- bcc molybdenum, +4.5% [001]/[110] shear strain: PBE (remark: doubtful) strain energy 10.78 meV atom⁻¹
- B2 MgAg, under biaxial strain of +1.6% in the (110) plane: EAM (force field) strain energy 3.956 meV atom⁻¹, mean in-plane stress (negative in compression) 1.934 GPa
- KYS2 in R-3m, +1.5% biaxial strain in (0001), no Poisson relaxation: SevenNet-l3i5+D3(BJ) (machine-learned potential) strain energy 4.015 meV atom⁻¹, mean in-plane stress (negative in compression) 1.647 GPa
- MgZnO2 in P-6m2, under biaxial strain of -2% in the (0001) plane: rigid-ion Morse (force field) strain energy 8.611 meV atom⁻¹, mean in-plane stress (negative in compression) -6.620 GPa